Calculated properties

compound & symmetry & case & theory & remark & result \\
\hline
cubic yttrium(III) oxide & Ia-3 & Si–vacancy defect pair (Si_Y–V_O), charge +2, spin 1/2, on the Y site with 6 O at a mean 2.28 Å, about C1 symmetry, nucleus: O with 1 Si at 1.68 Å and 3 Y at 2.51 to 2.80 Å, 4.21 Å from the atom with the most spin & PBEsol on HSE06 geometries & - & ¹⁷O hyperfine coupling (Axx + Ayy + Azz)/3 -13.5 MHz; anisotropic ¹⁷O hyperfine coupling constant b (A∥ = a + 2b) -1.37 MHz; electric quadrupole interaction constant eQV_zz/h of O-17 -3.78 MHz; N↑ − N↓ in the atom's Voronoi cell 0.028 electrons \\
Si3H8* → SiH3SiH2* + SiH3* on Si-precovered (14.4 nm⁻²) Ru/Si-terminated CsCl-type RuSi(110) & - & in-plane cell area 0.97 nm² & r2SCAN+rVV10//rev-vdW-DF2 & the same calculation in rev-vdW-DF2 missed its lab check on clean surfaces' barriers & intrinsic activation energy of the surface step, from the adsorbed reactant 1.13 eV; transition-state energy referenced to the vapour-phase reactant 0.61 eV \\
pristine (110) facet of Ta & - & ordered monolayer of the phosphonic acid C11H25O4P (R-PO(OH)2 → RPO3H* + ½ H2, R = 11-hydroxyundecyl), coverage 3.72 molecules nm⁻², 2 per surface cell & rev-vdW-DF2 & not checked against measurements & average reaction energy per adsorbate (uncoated surface and gas as reference, negative = favourable) -3.92 eV; areal reaction energy ΔE/A (uncoated surface and gas as reference, ΔE < 0 favorable) -14.6 eV/nm²; work function of the unfunctionalized surface 5.02 eV \\
CH2C(CH2)N(ads) on NiAl(100) with Al termination & - & - & rev-vdW-DF2 & - & minimum adsorbate–surface C–Al distance 2.08 angstrom; minimum adsorbate–surface N–Al distance 1.93 angstrom; C–H bond distance in the adsorbate 1.10 angstrom; adsorbate C–C bond length 1.46 angstrom; C–N bond distance in the adsorbate 1.34 angstrom \\
CHNH(ads) → HCN(ads) + H(ads) on RuAl(110) with mixed Al/Ru termination & - & - & r2SCAN+rVV10//rev-vdW-DF2 & the same calculation in rev-vdW-DF2 missed its lab check; the slab's lower magnetic state isn't used & intrinsic activation energy of the surface step, from the adsorbed reactant 1.25 eV \\
AlAs (F-43m) with Ge on 6.25% of the Al sites (1.4×10²¹ cm⁻³) & - & periodic array of neutral dopants, at the undoped r2SCAN lattice, no spin-orbit coupling & HSE06 on r2SCAN geometries & not checked against measurements; other states lie between the host-like edges & calculated shift in bandgap energy from the undoped to the doped crystal (host-like band edges) -0.011 eV; calculated energy gap between the highest occupied and lowest unoccupied bands of the doped cell on the k-point mesh 0.112 eV \\
α-cristobalite SiO2(101) with 4.9 OCH3 per nm² & - & etch step (*O)3Si(OCH3) + H2O(g) → (*O)3Si(OH) + CH3OH(g) (H2O replacing OCH3), 1.63 nm² cell & transition-state theory on RPBE//r2SCAN+rVV10 & r2SCAN+rVV10 missed its lab check on barriers & decadic logarithm of the barrier-crossing frequency per vacant site in s⁻¹ from the gas at 1 Torr and 25 °C -27.9; decadic logarithm of the barrier-crossing frequency per vacant site in s⁻¹ from the gas at 1 Torr and 250 °C -15.2; decadic logarithm of the barrier-crossing frequency per vacant site in s⁻¹ from the gas at 1 Torr and 600 °C -8.3 \\
Ga replacing As near the interface between an Al2O3 overlayer and cation-terminated In0.5Ga0.5As(001) & - & distance into In0.5Ga0.5As from interface 1 of 2.6 Å, interface 1 being the upper (001) face of In0.5Ga0.5As with cation termination, against Al2O3, neighbours 2 Ga + 2 In & HSE06 & one site in one model; shallow levels aren't counted; includes a wider rearrangement of the stack; its depth differs with its charge & stable charge state at the VBM of In0.5Ga0.5As 2 e; lowest-energy charge state with the Fermi level at the In0.5Ga0.5As CBM 0.00 e \\
amorphous Ga-Zn oxide (Ga:Zn = 1:5) & - & Zn atom (bonded to 3 O; to 4 O without the defect; 2.60 Å from the defect) at an O vacancy (charge 0; the missing O was bonded to 5 Zn; nearest metals Zn at 1.9 Å, Zn at 2.0 Å, Zn at 2.1 Å, Zn at 2.4 Å and Zn at 2.6 Å) & HSE06 on r2SCAN geometries & such values missed their lab check; a learned potential made the glass & ⁶⁷Zn quadrupolar coupling constant C_Q 50.6 MHz \\
amorphous Ga-Zn mixed oxide with a molar Ga-to-Zn ratio of 5:1 & - & O atom (neighbours Ga at 1.87 Å (which has 5 O), Ga at 1.89 Å (6 O), Ga at 1.99 Å (4 O); 3.58 Å from the defect) at interstitial H (charge -1; as H on metal; nearest metals Ga at 1.6 Å, Zn at 2.0 Å, Ga at 3.1 Å, Zn at 3.1 Å and Zn at 3.2 Å) & LAK ΔSCF on r2SCAN geometries & not checked against measurements; a learned potential made the glass; usually not the lowest form at this charge; includes a lasting rearrangement of the glass; without the cell's charged background, about 0.2 eV higher per unit of positive charge & ΔEB(O 1s) with respect to the pristine-film O average -0.71 eV \\
Si-terminated bare CoSi2(111) surface (outermost trilayer Si-Co-Si) & - & Cl atom (bonded to Mo, and to Si of the surface; one of 2 alike) of intact adsorbed MoCl5, coverage = 0.91/nm2 & r2SCAN ΔSCF on r2SCAN+rVV10 geometries & its lab check passed, but had no case like this; at best metastable, as a reacted form is lower & Cl 2p3/2 BE (vs. EF, one-point calibration to experiment) 198.93 eV \\
TaTiN2 & I41/amd & Na interstitial, ordered alloy & RPBE on r2SCAN geometries & not checked against measurements; it pushes an atom of Ti off its site & heat of solution of Na from bulk sodium 8.34 eV \\